{"compound": "AgGaSO5", "space_group": "C2/c, no. 15", "system": "at the lattice parameters of AgInSO5", "method": "DFT (PBEsol)", "lowest optical phonon at the zone centre (negative if imaginary) [cm⁻¹]": -71.53}
{"compound": "ordered Cd0.75Zn0.25S0.5Se0.5", "space_group": "R3m, no. 160", "method": "hybrid DFT (HSE06)", "lowest optical phonon at the zone centre (negative if imaginary) [cm⁻¹]": 31.29}
{"compound": "CaWO4", "space_group": "I41/a", "system": "-1.5% uniaxial strain along [001]", "method": "hybrid DFT (HSE06)", "lowest optical phonon at the zone centre (negative if imaginary) [cm⁻¹]": 88.09}
{"compound": "ordered NiTe0.25S0.75", "space_group": "Pm, no. 6", "method": "r2SCAN+rVV10", "lowest optical phonon at the zone centre (negative if imaginary) [cm⁻¹]": 73.10}
{"compound": "CaF2-type CoSi2", "method": "DFT (PBEsol)", "lowest optical phonon at the zone centre (negative if imaginary) [cm⁻¹]": 340.2}
{"compound": "ordered Ge0.3Si0.7", "space_group": "R3m, no. 160", "method": "hybrid DFT (HSE06)", "lowest optical phonon at the zone centre (negative if imaginary) [cm⁻¹]": 66.40}
{"compound": "L12 Pd3Sn", "method": "vdW-DF2", "lowest optical phonon at the zone centre (negative if imaginary) [cm⁻¹]": 76.61}
{"compound": "RuSF", "space_group": "P3m1", "method": "rVV10", "lowest optical phonon at the zone centre (negative if imaginary) [cm⁻¹]": 190.3}